Calculated properties

When Pca2₁ HfO2 with 3.12% Ba on cation sites, compensated by vacancies on 1.56% of O sites ((001) growth plane, -2% biaxial strain, disorder represented by a single quasi-random Hf31BaO63 supercell) is calculated with DFT-r2SCAN (remark: not checked against measurements), the a-axis length is 5.164 Å, the b is 4.932 Å and the unit-cell edge c is 5.153 Å.